Calculated properties

r2SCAN run on ordered Sc0.5Ga0.5N (R-3m) finished: density = 5.668 g/cm³, mean distance to the nearest neighbour = 2.175 Å, lattice constant a = 3.105 Å, lattice constant c = 30.03 Å, mean distance from the Ga site to its 6 nearest neighbours = 2.155 Å
PBE run on ilmenite cadmium metatitanate finished: density = 5.643 g/cm³, mean distance to the nearest neighbour = 1.966 Å, lattice constant a = 5.303 Å, lattice constant c = 15.10 Å, mean distance from the Cd site to its 6 nearest neighbours = 2.354 Å [experiment: density 5.8 g/cm³ (ilmenite), a = 5.248, c = 14.906 Å (ilmenite, low-temperature form)]
PBE run on Bi3Rb2 (Fmmm) finished: density = 5.936 g/cm³, mean distance to the nearest neighbour = 3.389 Å, lattice constant a = 9.101 Å, lattice constant b = 11.88 Å, lattice constant c = 16.52 Å, mean distance from the Bi site to its 2 nearest neighbours = 3.034 Å
PBEsol run on Ti2SrPbO6 (Fm-3m) finished: density = 6.775 g/cm³, mean distance to the nearest neighbour = 2.115 Å, lattice constant a = 7.814 Å, mean distance from the Pb site to its 12 nearest neighbours = 2.763 Å
PBEsol run on ordered In0.5Al0.5Sb (P-4m2) finished: density = 5.026 g/cm³, mean distance to the nearest neighbour = 2.716 Å, lattice constant a = 4.487 Å, lattice constant c = 6.323 Å, shortest distance from In to another atom = 2.805 Å
PBE run on ordered Ni2Sn0.5Si0.5 (P-6m2) finished: density = 8.371 g/cm³, mean distance to the nearest neighbour = 2.404 Å, lattice constant a = 4.119 Å, lattice constant c = 5.152 Å, mean distance from the Sn site to its 11 nearest neighbours = 2.608 Å
PBEsol run on AlSc2Y3N6 (Cm) finished: density = 5.250 g/cm³, mean distance to the nearest neighbour = 2.228 Å, lattice constant a = 16.83 Å, lattice constant b = 3.248 Å, lattice constant c = 5.719 Å, β of the conventional cell = 108.8 °
PBE+D3(BJ) run on Ga2SeS (R3m) (remark: doubtful) finished: density = 4.500 g/cm³, lattice constant c = 23.44 Å